Relaxed structures from a DFT study of CH3NCH2 adsorbed on Si-terminated NbSi2(10-12) precovered with 5.9 C per nm²

They can include metastable forms and reference structures, such as a clean host or a free molecule. Learned potentials proposed many of the starting structures, and made any amorphous part.

A slab (C9Nb27Si60), relaxed in rev-vdW-DF2 with the first 45 atoms held:
96
Lattice="14.3393 0 0 -4.658 10.7008 0 0 0 22.5" pbc="T T F"
Si 10.837 1.617 6
Si 6.56 2.243 6.037
Si -0.275 5.184 6
Si 9.787 5.81 6.037
Si 2.952 8.751 6
Si -1.325 9.377 6.037
Si 13.782 0.504 6.487
Si 2.67 4.071 6.487
Si 5.897 7.638 6.487
Nb 8.364 0.541 6.881
Si 4.105 1.081 6.863
Nb 11.592 4.108 6.881
Si 7.332 4.648 6.863
Nb 0.479 7.674 6.881
Si 10.559 8.215 6.863
Nb 0.284 2.986 7.313
Nb 3.511 6.553 7.313
Nb 6.738 10.12 7.313
Nb 1.702 0.082 7.744
Nb 4.929 3.648 7.744
Nb 8.156 7.215 7.744
Si 9.119 3.031 7.763
Si -1.993 6.598 7.763
Si 1.234 10.165 7.763
Si 12.238 1.901 8.138
Si 1.126 5.468 8.138
Si 4.353 9.035 8.138
Si 6.803 2.023 8.588
Si 2.526 2.649 8.626
Si 10.03 5.59 8.588
Si 5.753 6.216 8.626
Si -1.082 9.157 8.588
Si 8.981 9.783 8.626
Si 9.748 0.911 9.076
Si -1.364 4.478 9.076
Si 1.863 8.045 9.076
Nb 4.331 0.947 9.47
Si 0.071 1.487 9.451
Nb 7.558 4.514 9.47
Si 3.298 5.054 9.451
Nb 10.785 8.081 9.47
Si 6.525 8.621 9.451
Nb 10.589 3.393 9.901
Nb -0.523 6.96 9.901
Nb 2.704 10.526 9.901
Nb 11.996 0.469 10.284
Nb 0.868 4.062 10.311
Si 8.364 7.005 10.28
Nb 4.131 7.633 10.303
Si -2.767 10.56 10.308
Si 5.107 3.487 10.353
Si 8.249 2.27 10.664
Si 11.4 5.841 10.701
Si 0.294 9.369 10.691
Si 2.747 2.5 11.184
Si 12.85 2.981 11.18
Si 6.031 5.978 11.199
Si 1.724 6.625 11.218
Si 9.186 9.548 11.177
Si 4.962 10.172 11.159
Si 5.765 1.414 11.639
Si 8.804 4.94 11.772
Si -2.271 8.491 11.799
Nb 0.384 1.268 12.043
Nb 3.587 5.066 11.975
Nb 6.78 8.422 12.027
Si 10.394 1.94 12.07
Si -0.747 5.442 12.091
Si 2.408 9.115 12.126
Nb 3.409 0.217 12.494
Nb 9.661 7.304 12.555
Nb 6.467 3.673 12.676
Si 11.876 0.227 12.873
Nb 8.03 0.921 12.873
Nb 11.169 4.471 12.904
C 7.05 6.405 12.885
Nb 0.082 8.002 12.937
Si 4.335 7.95 12.897
Si 0.775 3.734 12.993
C -3.038 10.546 13.248
C 4.88 1.884 13.452
Si 3.607 3.125 13.482
Si 5.222 9.973 13.736
C 13.333 0.747 13.848
Si 13.096 2.602 13.761
Si 9.126 3.357 13.806
Si -2.048 6.958 13.845
Si 9.692 9.864 13.784
C 2.253 4.274 13.938
C 3.981 6.502 13.909
C 0.064 9.716 13.911
Si 5.603 5.663 14.001
Si 2.162 6.143 14.042
C 10.692 6.153 13.988
Si 5.817 0.442 14.078
C 7.576 2.529 14.074

A slab (C9Nb27Si60), relaxed in rev-vdW-DF2 with the first 45 atoms held:
96
Lattice="14.3393 0 0 -4.658 10.7008 0 0 0 22.5" pbc="T T F"
Si 10.837 1.617 6
Si 6.56 2.243 6.037
Si -0.275 5.184 6
Si 9.787 5.81 6.037
Si 2.952 8.751 6
Si -1.325 9.377 6.037
Si 13.782 0.504 6.487
Si 2.67 4.071 6.487
Si 5.897 7.638 6.487
Nb 8.364 0.541 6.881
Si 4.105 1.081 6.863
Nb 11.592 4.108 6.881
Si 7.332 4.648 6.863
Nb 0.479 7.674 6.881
Si 10.559 8.215 6.863
Nb 0.284 2.986 7.313
Nb 3.511 6.553 7.313
Nb 6.738 10.12 7.313
Nb 1.702 0.082 7.744
Nb 4.929 3.648 7.744
Nb 8.156 7.215 7.744
Si 9.119 3.031 7.763
Si -1.993 6.598 7.763
Si 1.234 10.165 7.763
Si 12.238 1.901 8.138
Si 1.126 5.468 8.138
Si 4.353 9.035 8.138
Si 6.803 2.023 8.588
Si 2.526 2.649 8.626
Si 10.03 5.59 8.588
Si 5.753 6.216 8.626
Si -1.082 9.157 8.588
Si 8.981 9.783 8.626
Si 9.748 0.911 9.076
Si -1.364 4.478 9.076
Si 1.863 8.045 9.076
Nb 4.331 0.947 9.47
Si 0.071 1.487 9.451
Nb 7.558 4.514 9.47
Si 3.298 5.054 9.451
Nb 10.785 8.081 9.47
Si 6.525 8.621 9.451
Nb 10.589 3.393 9.901
Nb -0.523 6.96 9.901
Nb 2.704 10.526 9.901
Nb 11.999 0.487 10.32
Si 5.071 3.471 10.323
Si 8.374 7.024 10.256
Nb 4.139 7.639 10.325
Si -2.745 10.592 10.325
Nb 0.849 4.03 10.367
Si 8.226 2.317 10.666
Si 11.403 5.847 10.682
Si 0.299 9.378 10.74
Si 4.963 10.179 11.149
Si 2.773 2.476 11.227
Si 6.025 5.993 11.191
Si 1.759 6.582 11.244
Si 9.188 9.539 11.151
Si 5.871 1.375 11.331
Si 12.783 2.977 11.279
Si 8.61 5.034 11.866
Si -2.269 8.589 11.894
Nb 3.628 4.987 12.02
Nb 6.796 8.454 12.027
Nb 0.402 1.22 12.057
Si 10.305 2.045 12.116
Si -0.737 5.425 12.134
Si 2.483 9.114 12.138
Nb 9.66 7.317 12.52
Nb 3.558 0.272 12.646
Nb 6.435 3.616 12.553
C 7.146 6.395 12.828
Nb 7.978 0.941 12.888
Nb 11.036 4.495 12.873
Si 12.075 0.583 12.956
Si 4.413 7.936 12.957
Nb 0.149 8.037 13
C 5.725 1.521 13.137
Si 0.794 3.628 13.117
C 12.008 2.642 13.237
C -2.909 10.348 13.166
Si 3.657 2.889 13.597
Si 5.317 10.089 13.593
Si 8.783 3.323 13.655
Si 9.847 9.663 13.717
C 2.345 4.24 13.868
C 4.086 6.439 13.911
Si -1.979 6.894 13.851
C 13.596 0.527 13.967
Si 5.73 5.606 13.996
C 10.713 6.214 13.986
Si 2.255 6.089 14.078
C -0.191 9.668 14.097
Si 1.354 10.622 14.171
Si -0.834 2.329 14.436

A slab (C9Nb27Si60), relaxed in rev-vdW-DF2 with the first 45 atoms held:
96
Lattice="14.3393 0 0 -4.658 10.7008 0 0 0 22.5" pbc="T T F"
Si 10.837 1.617 6
Si 6.56 2.243 6.037
Si -0.275 5.184 6
Si 9.787 5.81 6.037
Si 2.952 8.751 6
Si -1.325 9.377 6.037
Si 13.782 0.504 6.487
Si 2.67 4.071 6.487
Si 5.897 7.638 6.487
Nb 8.364 0.541 6.881
Si 4.105 1.081 6.863
Nb 11.592 4.108 6.881
Si 7.332 4.648 6.863
Nb 0.479 7.674 6.881
Si 10.559 8.215 6.863
Nb 0.284 2.986 7.313
Nb 3.511 6.553 7.313
Nb 6.738 10.12 7.313
Nb 1.702 0.082 7.744
Nb 4.929 3.648 7.744
Nb 8.156 7.215 7.744
Si 9.119 3.031 7.763
Si -1.993 6.598 7.763
Si 1.234 10.165 7.763
Si 12.238 1.901 8.138
Si 1.126 5.468 8.138
Si 4.353 9.035 8.138
Si 6.803 2.023 8.588
Si 2.526 2.649 8.626
Si 10.03 5.59 8.588
Si 5.753 6.216 8.626
Si -1.082 9.157 8.588
Si 8.981 9.783 8.626
Si 9.748 0.911 9.076
Si -1.364 4.478 9.076
Si 1.863 8.045 9.076
Nb 4.331 0.947 9.47
Si 0.071 1.487 9.451
Nb 7.558 4.514 9.47
Si 3.298 5.054 9.451
Nb 10.785 8.081 9.47
Si 6.525 8.621 9.451
Nb 10.589 3.393 9.901
Nb -0.523 6.96 9.901
Nb 2.704 10.526 9.901
Nb 11.976 0.489 10.298
Si 5.095 3.454 10.344
Nb 0.864 4.056 10.298
Si 8.322 7.021 10.344
Nb 4.091 7.623 10.298
Si -2.79 10.588 10.345
Si 8.233 2.257 10.716
Si 11.461 5.824 10.716
Si 0.348 9.39 10.717
Si 2.753 2.464 11.13
Si 5.981 6.031 11.13
Si 9.207 9.598 11.13
Si 12.83 2.989 11.192
Si 1.718 6.556 11.193
Si 4.945 10.123 11.193
Si 5.718 1.397 11.677
Si 8.945 4.965 11.677
Si -2.167 8.531 11.677
Nb 0.316 1.36 11.996
Nb 3.544 4.927 11.995
Nb 6.771 8.494 11.996
Si 10.384 2.02 12.154
Si -0.727 5.587 12.155
Si 2.5 9.154 12.155
Nb 3.291 0.189 12.576
Nb 6.519 3.756 12.576
Nb 9.745 7.324 12.576
Si 11.809 0.248 12.924
Nb 8.016 0.922 12.921
Si 0.699 3.815 12.924
Nb 11.243 4.489 12.921
Si 3.926 7.382 12.924
Nb 0.132 8.055 12.922
C 4.858 2.198 13.413
C 8.084 5.766 13.413
C -3.031 9.333 13.413
Si 3.057 2.663 13.628
Si 6.282 6.23 13.628
Si 9.506 9.797 13.628
C 13.376 0.777 13.793
Si 13.073 2.631 13.789
C 2.267 4.344 13.793
Si 1.965 6.198 13.79
C 5.493 7.911 13.793
Si 5.19 9.765 13.79
C 7.833 2.718 13.872
C 11.061 6.285 13.872
C -0.053 9.851 13.872
Si 5.715 0.618 14.031
Si 8.942 4.186 14.031
Si -2.171 7.754 14.029

A slab (C9Nb27Si60), relaxed in rev-vdW-DF2 with the first 45 atoms held:
96
Lattice="14.3393 0 0 -4.658 10.7008 0 0 0 22.5" pbc="T T F"
Si 10.837 1.617 6
Si 6.56 2.243 6.037
Si -0.275 5.184 6
Si 9.787 5.81 6.037
Si 2.952 8.751 6
Si -1.325 9.377 6.037
Si 13.782 0.504 6.487
Si 2.67 4.071 6.487
Si 5.897 7.638 6.487
Nb 8.364 0.541 6.881
Si 4.105 1.081 6.863
Nb 11.592 4.108 6.881
Si 7.332 4.648 6.863
Nb 0.479 7.674 6.881
Si 10.559 8.215 6.863
Nb 0.284 2.986 7.313
Nb 3.511 6.553 7.313
Nb 6.738 10.12 7.313
Nb 1.702 0.082 7.744
Nb 4.929 3.648 7.744
Nb 8.156 7.215 7.744
Si 9.119 3.031 7.763
Si -1.993 6.598 7.763
Si 1.234 10.165 7.763
Si 12.238 1.901 8.138
Si 1.126 5.468 8.138
Si 4.353 9.035 8.138
Si 6.803 2.023 8.588
Si 2.526 2.649 8.626
Si 10.03 5.59 8.588
Si 5.753 6.216 8.626
Si -1.082 9.157 8.588
Si 8.981 9.783 8.626
Si 9.748 0.911 9.076
Si -1.364 4.478 9.076
Si 1.863 8.045 9.076
Nb 4.331 0.947 9.47
Si 0.071 1.487 9.451
Nb 7.558 4.514 9.47
Si 3.298 5.054 9.451
Nb 10.785 8.081 9.47
Si 6.525 8.621 9.451
Nb 10.589 3.393 9.901
Nb -0.523 6.96 9.901
Nb 2.704 10.526 9.901
Nb 12 0.462 10.312
Si 5.099 3.498 10.312
Nb 0.884 4.06 10.32
Si 8.35 7.001 10.28
Nb 4.135 7.635 10.316
Si -2.768 10.563 10.354
Si 8.243 2.289 10.613
Si 11.422 5.842 10.727
Si 0.305 9.38 10.733
Si 12.867 2.982 11.059
Si 2.788 2.461 11.201
Si 6.03 5.998 11.188
Si 9.207 9.502 11.158
Si 4.947 10.186 11.192
Si 1.748 6.612 11.261
Si 5.826 1.407 11.409
Si 8.848 4.818 11.71
Si -2.226 8.423 11.781
Si 10.366 1.846 11.958
Nb 3.615 4.993 12.015
Nb 0.342 1.276 12.075
Si -0.734 5.437 12.144
Nb 6.752 8.451 12.077
Si 2.459 9.147 12.178
Nb 6.576 3.709 12.531
Nb 9.695 7.202 12.536
Nb 3.418 0.241 12.655
Nb 7.978 1.072 12.896
Si 1.017 3.744 12.921
Nb 11.078 4.378 12.887
C 7.053 6.42 12.861
Si 4.355 7.891 12.938
Si 12.276 0.414 12.995
Nb 0.08 8.055 12.995
C 5.532 1.709 13.229
C 8.602 3.403 13.208
C 1.537 0.036 13.374
Si 13.071 2.839 13.505
Si 3.837 2.871 13.463
C 11.287 2.138 13.649
Si 9.743 9.659 13.587
Si 5.185 10.016 13.651
Si -2.088 6.864 13.837
C 2.465 4.143 13.945
C 4.067 6.414 13.932
Si 5.71 5.603 14.035
C 10.656 6.055 14.024
Si 5.955 0.028 14.139
C -0.206 9.708 14.092
Si 2.276 6.01 14.169
Si 9.586 2.491 14.573

A slab (C11H5NNb27Si60), relaxed in rev-vdW-DF2 with the first 45 atoms held:
104
Lattice="14.3393 0 0 -4.658 10.7008 0 0 0 25" pbc="T T F"
Si 10.837 1.617 6
Si 6.56 2.243 6.037
Si -0.275 5.184 6
Si 9.787 5.81 6.037
Si 2.952 8.751 6
Si -1.325 9.377 6.037
Si 13.782 0.504 6.487
Si 2.67 4.071 6.487
Si 5.897 7.638 6.487
Nb 8.364 0.541 6.881
Si 4.105 1.081 6.863
Nb 11.592 4.108 6.881
Si 7.332 4.648 6.863
Nb 0.479 7.674 6.881
Si 10.559 8.215 6.863
Nb 0.284 2.986 7.313
Nb 3.511 6.553 7.313
Nb 6.738 10.12 7.313
Nb 1.702 0.082 7.744
Nb 4.929 3.648 7.744
Nb 8.156 7.215 7.744
Si 9.119 3.031 7.763
Si -1.993 6.598 7.763
Si 1.234 10.165 7.763
Si 12.238 1.901 8.138
Si 1.126 5.468 8.138
Si 4.353 9.035 8.138
Si 6.803 2.023 8.588
Si 2.526 2.649 8.626
Si 10.03 5.59 8.588
Si 5.753 6.216 8.626
Si -1.082 9.157 8.588
Si 8.981 9.783 8.626
Si 9.748 0.911 9.076
Si -1.364 4.478 9.076
Si 1.863 8.045 9.076
Nb 4.331 0.947 9.47
Si 0.071 1.487 9.451
Nb 7.558 4.514 9.47
Si 3.298 5.054 9.451
Nb 10.785 8.081 9.47
Si 6.525 8.621 9.451
Nb 10.589 3.393 9.901
Nb -0.523 6.96 9.901
Nb 2.704 10.526 9.901
Si 5.116 3.451 10.325
Nb 0.868 4.033 10.335
Si 8.352 7.013 10.329
Nb 4.104 7.607 10.304
Si -2.787 10.623 10.307
Nb 12.059 0.505 10.414
Si 8.191 2.262 10.69
Si 11.445 5.813 10.696
Si 0.364 9.444 10.726
Si 12.792 3.093 11.139
Si 5.993 6.008 11.18
Si 1.681 6.553 11.223
Si 9.257 9.494 11.166
Si 5.007 10.163 11.249
Si 2.716 2.416 11.251
Si -1.976 8.549 11.347
Si 8.999 4.94 11.692
Si 5.677 1.338 11.771
Nb 0.242 1.331 11.991
Si 10.348 1.945 12.044
Nb 3.576 4.894 12.004
Nb 6.838 8.427 12.015
Si -0.708 5.534 12.202
Si 2.514 9.108 12.194
Nb 3.282 0.152 12.465
C 12.229 1.74 12.636
Nb 6.607 3.778 12.602
Nb 10.006 7.334 12.597
Nb 8.013 0.924 12.914
Nb 11.218 4.453 12.923
Nb 0.091 8.061 12.948
Si 0.593 3.701 13.023
Si 3.946 7.364 12.969
C -2.228 8.754 13.185
Si 7.666 10.584 13.209
C 4.794 3.507 13.283
C 8.189 7.148 13.315
Si -3.789 9.895 13.32
Si 0.969 10.537 13.73
Si 3.24 2.803 13.764
Si 1.957 6.149 13.774
Si 6.617 6.367 13.789
Si 5.289 9.728 13.839
Si 9.203 3.293 13.894
C 2.126 4.271 13.881
C 5.468 7.86 13.853
C 13.939 0.312 14.041
C 10.995 6.088 14.044
C 7.577 2.58 14.059
Si 13.344 2.133 14.241
Si -1.846 7.069 14.208
N 3.373 1.237 14.672
C 4.776 0.911 15.121
H 5.365 1.82 15.32
H 1.398 1.364 15.459
C 2.396 1.024 15.761
H 4.707 0.321 16.049
H -2.327 10.654 16.009
H 2.703 1.581 16.662

A slab (C11H5NNb27Si60), relaxed in rev-vdW-DF2 with the first 45 atoms held:
104
Lattice="14.3393 0 0 -4.658 10.7008 0 0 0 25" pbc="T T F"
Si 10.837 1.617 6
Si 6.56 2.243 6.037
Si -0.275 5.184 6
Si 9.787 5.81 6.037
Si 2.952 8.751 6
Si -1.325 9.377 6.037
Si 13.782 0.504 6.487
Si 2.67 4.071 6.487
Si 5.897 7.638 6.487
Nb 8.364 0.541 6.881
Si 4.105 1.081 6.863
Nb 11.592 4.108 6.881
Si 7.332 4.648 6.863
Nb 0.479 7.674 6.881
Si 10.559 8.215 6.863
Nb 0.284 2.986 7.313
Nb 3.511 6.553 7.313
Nb 6.738 10.12 7.313
Nb 1.702 0.082 7.744
Nb 4.929 3.648 7.744
Nb 8.156 7.215 7.744
Si 9.119 3.031 7.763
Si -1.993 6.598 7.763
Si 1.234 10.165 7.763
Si 12.238 1.901 8.138
Si 1.126 5.468 8.138
Si 4.353 9.035 8.138
Si 6.803 2.023 8.588
Si 2.526 2.649 8.626
Si 10.03 5.59 8.588
Si 5.753 6.216 8.626
Si -1.082 9.157 8.588
Si 8.981 9.783 8.626
Si 9.748 0.911 9.076
Si -1.364 4.478 9.076
Si 1.863 8.045 9.076
Nb 4.331 0.947 9.47
Si 0.071 1.487 9.451
Nb 7.558 4.514 9.47
Si 3.298 5.054 9.451
Nb 10.785 8.081 9.47
Si 6.525 8.621 9.451
Nb 10.589 3.393 9.901
Nb -0.523 6.96 9.901
Nb 2.704 10.526 9.901
Si 5.12 3.443 10.318
Nb 0.877 4.029 10.333
Nb 4.114 7.634 10.325
Si -2.787 10.606 10.314
Nb 12.048 0.535 10.423
Si 8.341 7.061 10.383
Si 8.179 2.248 10.673
Si 11.463 5.828 10.72
Si 0.347 9.443 10.739
Si 12.811 3.091 11.135
Si 6.015 6.043 11.173
Si 1.712 6.561 11.24
Si 9.231 9.448 11.199
Si 4.967 10.213 11.234
Si 2.736 2.414 11.27
Si -2.023 8.516 11.389
Si 9.02 5.017 11.661
Si 5.675 1.317 11.753
Nb 6.774 8.581 11.902
Nb 0.273 1.316 11.993
Nb 3.636 4.903 12.013
Si 10.301 2.028 12.122
Si -0.703 5.52 12.169
Si 2.566 9.002 12.212
Nb 3.281 0.135 12.462
Nb 6.682 3.768 12.506
C 12.216 1.855 12.675
Nb 9.774 7.245 12.779
Nb 7.978 0.919 12.918
Nb 11.276 4.413 12.884
Si 0.656 3.709 13.011
Si 4.222 7.306 13.024
Nb 0.079 8.032 12.951
C -2.277 8.72 13.227
Si 7.657 10.681 13.194
C 4.897 3.6 13.306
Si -3.846 9.842 13.347
C 7.982 5.535 13.415
Si 0.986 10.497 13.701
Si 3.345 2.853 13.76
Si 2.047 6.171 13.767
Si 5.299 9.831 13.812
C 7.986 2.641 13.899
C 2.175 4.282 13.888
C 5.702 7.978 13.907
C 13.942 0.349 14.035
Si 7.399 7.185 13.988
Si 9.012 4.127 14.06
C 10.891 6.052 14.091
Si -0.932 2.179 14.249
Si -1.904 7.015 14.165
N 3.428 1.265 14.645
C 4.822 0.898 15.093
H 5.433 1.792 15.294
H 1.457 1.443 15.432
C 2.446 1.079 15.737
H 2.356 0.009 15.981
H 4.737 0.313 16.023
H 2.765 1.628 16.639

A slab (C9Nb27Si60), relaxed in rev-vdW-DF2 with the first 45 atoms held:
96
Lattice="14.3393 0 0 -4.658 10.7008 0 0 0 25" pbc="T T F"
Si 10.837 1.617 6
Si 6.56 2.243 6.037
Si -0.275 5.184 6
Si 9.787 5.81 6.037
Si 2.952 8.751 6
Si -1.325 9.377 6.037
Si 13.782 0.504 6.487
Si 2.67 4.071 6.487
Si 5.897 7.638 6.487
Nb 8.364 0.541 6.881
Si 4.105 1.081 6.863
Nb 11.592 4.108 6.881
Si 7.332 4.648 6.863
Nb 0.479 7.674 6.881
Si 10.559 8.215 6.863
Nb 0.284 2.986 7.313
Nb 3.511 6.553 7.313
Nb 6.738 10.12 7.313
Nb 1.702 0.082 7.744
Nb 4.929 3.648 7.744
Nb 8.156 7.215 7.744
Si 9.119 3.031 7.763
Si -1.993 6.598 7.763
Si 1.234 10.165 7.763
Si 12.238 1.901 8.138
Si 1.126 5.468 8.138
Si 4.353 9.035 8.138
Si 6.803 2.023 8.588
Si 2.526 2.649 8.626
Si 10.03 5.59 8.588
Si 5.753 6.216 8.626
Si -1.082 9.157 8.588
Si 8.981 9.783 8.626
Si 9.748 0.911 9.076
Si -1.364 4.478 9.076
Si 1.863 8.045 9.076
Nb 4.331 0.947 9.47
Si 0.071 1.487 9.451
Nb 7.558 4.514 9.47
Si 3.298 5.054 9.451
Nb 10.785 8.081 9.47
Si 6.525 8.621 9.451
Nb 10.589 3.393 9.901
Nb -0.523 6.96 9.901
Nb 2.704 10.526 9.901
Si 5.113 3.442 10.316
Nb 0.859 4.025 10.32
Si 8.354 7.015 10.334
Nb 4.097 7.611 10.312
Si -2.789 10.625 10.315
Nb 12.061 0.512 10.425
Si 8.183 2.257 10.693
Si 11.444 5.816 10.698
Si 0.369 9.45 10.717
Si 2.71 2.393 11.193
Si 12.784 3.094 11.15
Si 5.987 6.014 11.187
Si 1.688 6.544 11.209
Si 9.261 9.501 11.179
Si -1.984 8.536 11.348
Si 5.007 10.173 11.267
Si 9.004 4.946 11.69
Si 5.65 1.369 11.79
Nb 0.238 1.327 11.981
Nb 3.559 4.839 12.032
Nb 6.841 8.429 12.02
Si 10.355 1.947 12.059
Si 2.509 9.061 12.148
Si -0.705 5.538 12.186
Nb 3.313 0.16 12.485
C 12.23 1.719 12.649
Nb 6.582 3.785 12.591
Nb 9.992 7.345 12.598
Nb 7.977 0.926 12.941
Nb 11.222 4.476 12.922
Nb 0.085 8.038 12.934
Si 0.574 3.711 13.018
Si 3.945 7.327 12.982
C -2.204 8.772 13.188
Si 7.682 10.576 13.232
C 4.775 3.46 13.275
C 8.179 7.143 13.319
Si -3.757 9.917 13.357
Si 1.073 10.4 13.652
Si 3.202 2.696 13.76
C 2.132 4.266 13.834
Si 1.944 6.136 13.764
Si 6.609 6.362 13.796
Si 5.287 9.722 13.846
Si 9.206 3.328 13.9
C 5.463 7.853 13.854
C 7.586 2.616 14.047
C 13.959 0.329 14.057
C 10.959 6.103 14.057
Si 13.363 2.142 14.243
Si -1.87 7.064 14.208
